DFT results

eta2-AlCu (space group C2/m) by WC -> density of states within about 0.4 eV of the Fermi level 0.221 states/eV per atom